1. TiNb4C4 [Cm]: r2SCAN E_f -0.7 eV per atom
2. ordered AgCd0.5Zn0.5 [P4/mmm]: r2SCAN E_f -0.1 eV per atom
3. Hg8Bi [P-1]: r2SCAN+rVV10 E_f 0.0 eV per atom
4. NiSi16N31 [R3]: PBE0 E_f -0.4 eV per atom
5. RaGaAlSe4 [P4/nbm]: r2SCAN+rVV10 E_f -1.4 eV per atom
6. Hf15MoO32 [P1]: r2SCAN E_f -3.7 eV per atom
7. TaPd6Zn [P4/mmm]: r2SCAN E_f -0.5 eV per atom
8. V12O29 [C2/m]: r2SCAN+U E_f -2.3 eV per atom
9. MnRuAs [P-62m]: r2SCAN E_f -0.4 eV per atom
10. InMoO4 [P2/c]: r2SCAN+rVV10 E_f -2.0 eV per atom
11. Nb5Si4 [Pnma]: r2SCAN E_f -0.6 eV per atom
12. La2Ni4GaSi3 [P4mm]: r2SCAN E_f -0.7 eV per atom
13. KSr2Si4O10F [P2_1/c]: r2SCAN E_f -3.2 eV per atom
14. LaTb18Os35Si36 [C2]: r2SCAN E_f -0.8 eV per atom
15. Ti8ON [P4/mmm]: r2SCAN E_f -1.0 eV per atom
16. TbCuOS [P4/nmm]: r2SCAN E_f -2.3 eV per atom